| Crystal | Space group | Case | Method | Result |
|---|---|---|---|---|
| rhombohedral Hf4CN3 | R-3m, no. 166 | - | DFT (r2SCAN) | shear modulus 182 GPa; Young's modulus 445 GPa |
| Ni2Ga2Al | P-3m1 | (01-12) surface, no spin | DFT (r2SCAN) | work function 4.79 eV |
| full-Heusler Li2TlBi | - | - | r2SCAN+rVV10 | energy of formation -0.41 eV/atom |
| CrPd2 | Immm | double counting: fixed, bands: r2scan, kelvin: 600 | r2SCAN+DMFT at 600 K with a fixed double counting | resistivity's change with a tenth of the assumed scattering rate 25 %; paramagnet's power factor at 600 K by DMFT 19.8 μW/(cm K²); paramagnet's electronic thermal conductivity at 600 K by DMFT 24.3 W/(m K) |